Calculated properties

Calculations on NaPb2NdS4 in Cmmm, No. 65 with r²SCAN+rVV10 yield a density ρ of 5.82 g/cc and an energy relative to the most stable decomposition products of 0 meV atom⁻¹.

Calculations on CaIn2P2 in P63/mmc with HSE06 yield a calculated VBM–CBM gap of 1.12 eV.

With r2SCAN, we obtain for MgPd2Ga in Fm-3m, No. 225 a ΔE_f of -0.71 eV/atom.

With DD-RSH-CAM with spin-orbit coupling, we obtain for Ta3Ir3ZnSb2 in Imm2, No. 44 a calculated E_g^dir − E_g (DD-RSH-CAM) of 0.18 eV.

Calculations on Tl3InCl4 in R-3m, No. 166 with r²SCAN with spin-orbit coupling yield a VBM spin splitting (r2SCAN) of 0.000 meV, a r2SCAN-calculated Rashba SOC parameter α of the VB edge of 0.00 eV Å, a conduction-band-edge spin splitting calculated with r²SCAN of 0.000 meV, a r2SCAN Rashba coefficient α_R at the CBM of 0.00 eV Å and a ΔE_valley (VBM, r2SCAN) of 0.000 meV.

With r²SCAN+rVV10 with independent particles and r²SCAN+rVV10's gap, at long wavelengths, we obtain for HfSiTe4 in C2/m, No. 12 an IPA birefringence Δn(0) in the static limit of 1.012 and a n(0) (IPA) of 3.63.

Calculations on ordered GeAs0.5P1.5 in Pnma, No. 62 with r2SCAN yield a calculated direct gap E_g^dir of 1.56 eV.

In experiments on SnSb2Te4 (R-3m), the density is 6.493 g/cm³ (trigonal, calculated from lattice parameters). Calculations on SnSb2Te4 in R-3m, No. 166 with HSE06 yield a calculated direct gap E_g^dir of 0.63 eV, a density ρ of 6.26 g/cc and an energy relative to the most stable decomposition products of 2 meV atom⁻¹.

With r2SCAN, we obtain for Ga2Al3Ge4 in P-3m1 a volume of 18.0 A^3/atom.

With r2SCAN, we obtain for Sr3PbN in Pm-3m, No. 221 a density ρ of 5.54 g/cc, an energy relative to the most stable decomposition products of -60 meV atom⁻¹, a crystal binding energy relative to isolated atoms of 3.36 eV/atom and a density of states at the Fermi energy of 0.71 per eV per atom.

With HSE06, we obtain for BaSr4CaO6 in C2/m, No. 12 a volume of 17.2 A^3/atom.

With HSE06, we obtain for AlAsCl6 in P-3 a calculated VBM–CBM gap of 5.03 eV.

Calculations on Na3VS4 in I-43m, No. 217 with r2SCAN yield a high-frequency dielectric constant of 5.53.

Calculations on FeN4 in P-1, No. 2 with r2SCAN yield a width of the photon-energy interval showing hyperbolic behaviour of 0.00 eV, a C* of 8, a CIELAB lightness of 65, an a* value of 4, a CIELAB b* of 7 and a lowest principal plasma energy of 1.09 eV.

With r²SCAN+rVV10, we obtain for Ba2ZrSeS3 in Immm a volume of 28.9 A^3/atom.

Calculations on KZnSb in P4/nmm, No. 129 with HSE06 yield a ΔE_f of -0.44 eV/atom.